DFT results

Formula  Symmetry  Functional  Average volume per atom [Å³ per atom]
Ag3TiS4  I-42m  r2SCAN  23
Nb4GeC2S  No. 187  r2SCAN  14